compound & space group & case & theory & result \\
\hline
CdSc2Se4 & Fd-3m & - & HSE06 & complexity factor of the holes in HSE06 1.9; hole mass in HSE06, in the lightest direction 0.64 mₑ; hole mass in HSE06, in the heaviest direction 0.64 mₑ; least vertical distance from the holes' band to the next, near its edge, in HSE06 0.00 eV; assured complexity factor of the holes in HSE06 1.9; assured density-of-states mass of the holes in HSE06 0.97 mₑ \\
BaAl$_{5}$ & No. 191 & (10$\bar{1}$0) surface & r2SCAN+rVV10 & surface energy 0.96 J/m2 \\
Sr$_{3}$Pt$_{2}$Cu & No. 62 & (201) surface & r2SCAN & work function 2.91 eV \\
Cu2MoBr6 & R-3 & (10-11) surface & r2SCAN+rVV10 & surface energy 0.21 J/m2 \\
Cd$_{3}$BeSe$_{4}$ & No. 215 & substitutional oxygen on the selenium site & the study of a defect (r2SCAN+rVV10, against HSE06's band edges) & defect's formation energy in mid-gap, under the growth that favours it 3.01 eV \\
Bi$_{6}$CoO$_{12}$ & No. 2 & - & r2SCAN & net magnetic moment 0.00 μB/atom \\
Mg7Au2In & I4/mmm & (001) surface & RPBE & adsorption energy of H by RPBE -0.10 eV \\
CaPd$_{5}$Ge$_{2}$ & No. 71 & (121) surface & r2SCAN & work function 4.39 eV \\